Calculated properties

Formula	Symmetry	System	Theory	Result
AlBe₄Ir	#216	-	MS2	volume per atom 9.4 Å3/atom
Ga₆InP₇	#44	under biaxial strain of +1.6% in the (001) plane	DFT-r2SCAN	wavenumber of the lowest-lying optical phonon at the Brillouin zone centre (negative if imaginary) 62.49 cm⁻¹; ⟨ε∞⟩ 9.600; direction-averaged n(0) 3.098